Calculated properties

| formula | space group | case | functional | remark | substitution energy [eV] |
|---|---|---|---|---|---|
| PdHfSi | Pnma, no. 62 | niobium at the hafnium position, 1 in 8 | r2SCAN+D3(BJ) | - | 0.85 |
| wolframite-type ScTaO4 | P2/c | Ge substituting for Sc, 1 in 4 | SevenNet-0 (machine-learned potential) | - | 6.59 |
| Mo4W3Ta2 | P-3m1, no. 164 | hafnium at the molybdenum position (next to 1 Mo, 3 Ta and 4 W), 1 in 16 | HSE | doubtful: it includes the strain energy of another functional's geometry | 0.83 |
| Ti3Se4 | P63/m, no. 176 | molybdenum at the titanium position, 1 in 12 | r²SCAN | - | 2.08 |
| SrCa5Mg4 | P4/mmm | Zr substituting for Ca (site 2 of 3), 1 in 20 | GGA-PBEsol | - | 1.46 |
| Cr2WNb | P4/mmm, no. 123 | molybdenum at the tungsten position, 1 in 8 | GGA-PBEsol | - | 0.07 |
| clinopyroxene MgGeO3 | C2/c | Ca substituting for Mg (site 2 of 2), 1 in 8 | optB88-vdW | doubtful: it includes the strain energy of another functional's geometry | -0.85 |
| NbTa2Hf3C6 | P3m1, no. 156 | vanadium at the tantalum position (site 1 of 2), 1 in 6 | HSE | doubtful: it includes the strain energy of another functional's geometry | 1.02 |